Crystal	Symmetry	observed	Method	Compression modulus [GPa]
wurtzite LiBr	-	LiBr (Fm-3m): bulk modulus = 23.8 GPa	r²SCAN	21
Cs2CoBr4	Pnma, No. 62	-	r2SCAN+rVV10	15